ordered Ba0.5Sr0.5TiO3 (space group Fm-3m) by PBE -> calculated band gap 1.80 eV [experimental value: Ba0.5Sr0.5TiO3 (alloy, Pm-3m): optical gap = 3.05 eV (film, spin-coated at 5500 rpm on Si, annealed at 850 C, Tauc plot from reflectance)]
2H-Si0.5Ge0.5, (0001) in-plane biaxial strain of +4.5%, no out-of-plane cell relaxation by PBE0 -> calculated band gap 1.05 eV [experimental value: Si0.5Ge0.5 (alloy, amorphous): optical gap = 1.43 eV (film, hydrogenated a-Si,Ge:H, about 50 at.% Ge, magnetron sputtered, Tauc plot)]
La8Te (space group P-62m) by LDA -> calculated band gap 0.00 eV
InGaSeTe (space group R3m), -2% biaxial strain in the (0001) plane by LDA -> calculated band gap 0.00 eV
Ta2O5 (space group Pbam) by PBE0 -> calculated band gap 5.20 eV [experimental value: Ta2O5 (phase not stated): band gap = 4.0 eV]
CaPb2Sb2 (space group P-3m1) by PBE -> calculated band gap 0.00 eV
GaAl2As3 (space group P3m1), cell parameters taken from GaAl2P3 by GW (G0W0@PBE) -> calculated band gap 1.75 eV
SrPbTi2O6 (space group P4/mmm), +1.5% biaxial strain in the (001) plane by mBJ -> calculated band gap 2.78 eV [experimental value: Pb0.5Sr0.5TiO3 (alloy): optical gap = 3.55 eV (film)]